Computed values

compound; case; functional; remark; net growth per cycle (GPC) of Ir at 300 °C [atoms/nm²]; net growth per cycle (GPC) of Ir at 400 °C [atoms/nm²]
thermal atomic layer deposition of iridium on Ir(100) from alternating pulses of Ir(hfac)(CO)2 and H2; doses: 10 Pa for 2 s then 100 Pa for 10 s, with 5 s purges, hfac: hexafluoroacetylacetonate; a mean-field microkinetic model on optB88-vdW//rev-vdW-DF2 (worse than guessing on published processes); "this model missed its lab check; the model has no sink for the precursor's carbon, so any that stays limits growth; self-limited growth"; 1.0; 1.3